Q: What does PBEsol give for the band of the Hf-O stretch of O bonded to Hf and Mo (mixed with the antisymmetric Hf-O stretch of O bonded to three Hf and Mo; Mo-O stretch of O bonded to three Hf and Mo; one mode per cell) at the reacting site before the step O-MoO2Cl* + H2O → O-MoO2(OH)* + HCl (earlier: MoO2Cl2 binds at O-H and loses Cl as HCl) on hydroxylated m-HfO2(-111) (2.3 terminal OH and 2.3 μ-OH per nm²) (1.3 nm² cell)?
A: The mean length of the stretching bonds is 2.196 Å.

Q: What does PBEsol give for the band of the symmetric Rh-Si stretch of Si bonded to three Rh (one mode per cell) at the reacting site after the step SiH3* → SiH2* + H* (earlier: SiH4 dissociates at its bond to H) on uncovered (111) face of rhodium (1.0 nm² cell) (remark: two H had left the Si atom beforehand, which the equation doesn't show; the product may have lower forms)?
A: The mean length of the stretching bonds is 2.299 Å.

Task: estimate the r²SCAN+rVV10 result for the band of the Ru-F stretch of F bonded to Ru and W (mixed with the Ru-W stretch of W bonded to four F and three Ru; one mode per cell) at the reacting site before the step WF4* → WF3* + F* (earlier: WF6 dissociates at its bond to F, then the fragment gives F to the face) on bare Ru(0001) (1.0 nm² cell).
Answer: mean length of the stretching bonds 2.237 Å, Cartesian force constant between the bond's two atoms (along the bond) 3.2 eV/Å² and share of the named motion in the band 64 %

Task: estimate the PBEsol result for the band of the O-H stretch of hydrogen-bonded OH bonded to two Zn (one mode per cell) at the reacting site before the step O-H* + O-AlMe2* → (O)2AlMe* + CH4 (earlier: AlMe3 monomer binds at O-H and loses Me as CH4) on InGaZnO4 (amorphous, surface OH: 6.9 nm⁻²) (1.2 nm² cell) (remark: one small patch, and a learned potential made the glass).
Answer: mean length of the stretching bonds 0.995 Å